Zn2TeSe [#160], calculated at 600 K; r2SCAN+rVV10; phonon frequency at which cumulative κ_lat reaches 50% of the total: 41 cm^-1; phonon frequency at which cumulative κ_lat reaches 90% of the total: 82 cm^-1
Ta4WMo [P4/mmm]; r2SCAN; Tc (μ* = 0.10): 4.5 K; Tc (μ* = 0.16): 2.2 K